Simulation summary

lanthanum scandium carbide LaScC (Pmmn)
functional: r²SCAN+rVV10
CIELAB lightness: 70
CIELAB a* (+ red, − green): 0.00
b*: 1
C*_ab: 1

intermetallic Ta2RhAu (I4/mmm)
functional: DFT-r2SCAN
CIELAB lightness: 82
CIELAB a* (+ red, − green): -1
b*: 9
C*_ab: 9

LaMg14Al (P-6m2)
functional: DFT-r2SCAN
CIELAB lightness: 93
CIELAB a* (+ red, − green): -1
b*: -1
C*_ab: 1

intermetallic Pd2Cu3Ag2 (C2/m)
functional: DFT-r2SCAN
CIELAB lightness: 81
CIELAB a* (+ red, − green): 1
b*: 6
C*_ab: 6

AuZnAl (Fddd)
functional: DFT-r2SCAN
CIELAB lightness: 93
CIELAB a* (+ red, − green): -5
b*: 21
C*_ab: 21

anti-Th3P4-type La4Sb3
functional: r²SCAN+rVV10
CIELAB lightness: 62
CIELAB a* (+ red, − green): -2
b*: -8
C*_ab: 8

MnFeRhSi (F-43m)
functional: DFT-r2SCAN
CIELAB lightness: 76
CIELAB a* (+ red, − green): -1
b*: -1
C*_ab: 2

intermetallic TmMn2 (P63/mmc)
functional: DFT-r2SCAN
CIELAB lightness: 76
CIELAB a* (+ red, − green): 2
b*: 3
C*_ab: 4